Calculated properties

- gaseous [GaH3]2, name: gallium trihydride dimer: binary-encounter-Bethe (BEB) theory on G0W0 levels//ωB97X-D3(BJ) (remark: not checked against measurements) electron collisional ionisation rate coefficient in a Maxwellian plasma with kT_e = 2 eV 1.8e-16 m³/s, electron collisional ionisation rate coefficient in a Maxwellian plasma with kT_e = 3 eV 1.7e-15 m³/s, electron collisional ionisation rate coefficient in a Maxwellian plasma with kT_e = 5 eV 1.2e-14 m³/s, electron collisional ionisation rate coefficient in a Maxwellian plasma with kT_e = 10 eV 6.2e-14 m³/s